{"formula": "SnP₂", "sg": "Cmmm", "xc": "r²SCAN", "average partial charge on tin by Bader partitioning [e]": 0.58, "average partial charge on phosphorus by Bader partitioning [e]": -0.29}
{"formula": "Li₂Ti₂Ir₂GaSi", "sg": "P4̄m2", "xc": "r²SCAN", "average partial charge on lithium by Bader partitioning [e]": 0.83, "average partial charge on titanium by Bader partitioning [e]": 1.40, "average partial charge on iridium by Bader partitioning [e]": -2.20, "average partial charge on gallium by Bader partitioning [e]": -0.04, "average partial charge on silicon by Bader partitioning [e]": -0.01}
{"formula": "Ba₆Bi₂SbN", "sg": "P2₁/c", "xc": "r2SCAN+rVV10", "average partial charge on barium by Bader partitioning [e]": 1.24, "average partial charge on bismuth by Bader partitioning [e]": -1.84, "average partial charge on antimony by Bader partitioning [e]": -1.85, "average partial charge on nitrogen by Bader partitioning [e]": -1.91}
{"formula": "BaSrMo2O8", "sg": "I-4m2", "xc": "r²SCAN", "average partial charge on barium by Bader partitioning [e]": 1.67, "average partial charge on strontium by Bader partitioning [e]": 1.71, "average partial charge on molybdenum by Bader partitioning [e]": 2.70, "average partial charge on oxygen by Bader partitioning [e]": -1.10}
{"formula": "Cs₂TlMnBr₆", "sg": "Fm3̄m", "xc": "r2SCAN+U+rVV10", "average partial charge on cesium by Bader partitioning [e]": 0.87, "average partial charge on thallium by Bader partitioning [e]": 0.84, "average partial charge on manganese by Bader partitioning [e]": 1.36, "average partial charge on bromine by Bader partitioning [e]": -0.66}
{"formula": "YSc₂", "sg": "Cm", "xc": "r²SCAN", "average partial charge on yttrium by Bader partitioning [e]": 0.20}
{"formula": "CsV(C₂O₄)₂·6H₂O", "sg": "C2/m", "xc": "r2SCAN+U+rVV10", "average partial charge on cesium by Bader partitioning [e]": 0.92, "average partial charge on vanadium by Bader partitioning [e]": 2.03, "average partial charge on hydrogen by Bader partitioning [e]": 0.64, "average partial charge on carbon by Bader partitioning [e]": 1.75, "average partial charge on oxygen by Bader partitioning [e]": -1.26}
{"formula": "CaNiP₂", "sg": "I4̄m2", "xc": "r²SCAN", "average partial charge on calcium by Bader partitioning [e]": 1.39, "average partial charge on nickel by Bader partitioning [e]": -0.04, "average partial charge on phosphorus by Bader partitioning [e]": -0.68}
{"formula": "Fr₂NiCl₄", "sg": "I4/mmm", "xc": "r2SCAN+U+rVV10", "average partial charge on francium by Bader partitioning [e]": 0.87, "average partial charge on nickel by Bader partitioning [e]": 1.19, "average partial charge on chlorine by Bader partitioning [e]": -0.73}
{"formula": "Sr₅Sn₂Bi₆", "sg": "Pbam", "xc": "r2SCAN+rVV10", "average partial charge on strontium by Bader partitioning [e]": 1.39, "average partial charge on tin by Bader partitioning [e]": 0.02, "average partial charge on bismuth by Bader partitioning [e]": -1.16}
{"formula": "CaCuAl", "sg": "Pbcm", "xc": "r²SCAN", "average partial charge on calcium by Bader partitioning [e]": 1.29, "average partial charge on copper by Bader partitioning [e]": -1.61, "average partial charge on aluminum by Bader partitioning [e]": 0.32}
{"formula": "BaZr₄S₈", "sg": "R3̄m", "xc": "r2SCAN+rVV10", "average partial charge on barium by Bader partitioning [e]": 1.55, "average partial charge on zirconium by Bader partitioning [e]": 2.07, "average partial charge on sulfur by Bader partitioning [e]": -1.23}
{"formula": "CaAu₂O₄", "sg": "I4₁/a", "xc": "r²SCAN", "average partial charge on calcium by Bader partitioning [e]": 1.65, "average partial charge on gold by Bader partitioning [e]": 1.14, "average partial charge on oxygen by Bader partitioning [e]": -0.98}
{"formula": "Ni9Ge4B2", "sg": "I-42m", "xc": "r²SCAN", "average partial charge on nickel by Bader partitioning [e]": -0.01, "average partial charge on germanium by Bader partitioning [e]": 0.13, "average partial charge on boron by Bader partitioning [e]": -0.20}
{"formula": "SrSn2Se3", "sg": "Pmc21", "xc": "r2SCAN+rVV10", "average partial charge on strontium by Bader partitioning [e]": 1.49, "average partial charge on tin by Bader partitioning [e]": 0.85, "average partial charge on selenium by Bader partitioning [e]": -1.06}
{"formula": "Rb₂MgSnTe₄", "sg": "I4̄2m", "xc": "r2SCAN+rVV10", "average partial charge on rubidium by Bader partitioning [e]": 0.78, "average partial charge on magnesium by Bader partitioning [e]": 1.60, "average partial charge on tin by Bader partitioning [e]": 0.80, "average partial charge on tellurium by Bader partitioning [e]": -0.99}
{"formula": "RbNI", "sg": "P21/c", "xc": "r2SCAN+rVV10", "average partial charge on rubidium by Bader partitioning [e]": 0.83, "average partial charge on nitrogen by Bader partitioning [e]": -0.01, "average partial charge on iodine by Bader partitioning [e]": -0.82}
{"formula": "TiGa₂Al", "sg": "I4/mmm", "xc": "r²SCAN", "average partial charge on titanium by Bader partitioning [e]": 1.03, "average partial charge on gallium by Bader partitioning [e]": -0.64, "average partial charge on aluminum by Bader partitioning [e]": 0.25}
{"formula": "La₆Pt₃C", "sg": "P2₁/c", "xc": "r²SCAN", "average partial charge on lanthanum by Bader partitioning [e]": 1.33, "average partial charge on platinum by Bader partitioning [e]": -1.99, "average partial charge on carbon by Bader partitioning [e]": -2.01}
{"formula": "Ba2CuZnMn2F14", "sg": "C2/c", "xc": "r2SCAN+U", "average partial charge on barium by Bader partitioning [e]": 1.76, "average partial charge on copper by Bader partitioning [e]": 1.44, "average partial charge on zinc by Bader partitioning [e]": 1.55, "average partial charge on manganese by Bader partitioning [e]": 2.03, "average partial charge on fluorine by Bader partitioning [e]": -0.76}
{"formula": "Lu₂GeO₅", "sg": "P2₁/c", "xc": "r²SCAN", "average partial charge on lutetium by Bader partitioning [e]": 2.24, "average partial charge on germanium by Bader partitioning [e]": 2.44, "average partial charge on oxygen by Bader partitioning [e]": -1.38}
{"formula": "SrY₅S₆", "sg": "C2/m", "xc": "r²SCAN", "average partial charge on strontium by Bader partitioning [e]": 1.37, "average partial charge on yttrium by Bader partitioning [e]": 1.75, "average partial charge on sulfur by Bader partitioning [e]": -1.69}
{"formula": "C₁₆H₁₅FO₄", "sg": "P1̄", "xc": "r2SCAN+rVV10", "average partial charge on carbon by Bader partitioning [e]": 0.29, "average partial charge on hydrogen by Bader partitioning [e]": 0.05, "average partial charge on oxygen by Bader partitioning [e]": -1.18, "average partial charge on fluorine by Bader partitioning [e]": -0.69}
{"formula": "SrPt3Sn2", "sg": "P6/mmm", "xc": "r²SCAN", "average partial charge on strontium by Bader partitioning [e]": 1.47, "average partial charge on platinum by Bader partitioning [e]": -0.93, "average partial charge on tin by Bader partitioning [e]": 0.67}